formula	system	functional	remark	common logarithm of the equilibrium binding constant at 25 °C
reaction [Cu(H₂O)₆]²⁺ + CN⁻ ⇌ [Cu(CN)(H₂O)₄]⁺ + 2 H₂O in aqueous solution	ligand, in any protonation state: cyanide	PBE0-D3(BJ)/SMD//B3LYP-D4 with no outer waters	the same calculation in ωB97M-V/SMD missed its lab check; the method's mean absolute error on like measurements is 8.8 log units	16.7